compound	space group	system	theory	remark	calculated energy gap [eV]
cubic TiO (titanium monoxide)	Fm-3m	-	GW (G0W0@PBEsol)	-	0.00
rhombohedral Ni9Ti2Zr(0001) surface	R-3m	6.2 Å film	HSE06	-	0.00
trigonal BaCa4Sr2(11-20) surface	P3m1	10.0 Å film	HISS	-	0.00
monoclinic Al8As2BiP5	Pm	-	HSE06	-	0.74
rhombohedral Ba2Nb2O8Pb	R-3m	-	HSE06	-	4.57
hexagonal NpI3 (neptunium triiodide)	P63/m	(0001) face, 6.8 Å film	PBEsol+SOC	not the ground state; doubtful	0.00
trigonal Ba3CoCu2La6	P-31m	-	PBEsol	-	0.00
tetragonal V3W5(110) surface	P4/mmm	8.7 Å film	HSE06	-	0.00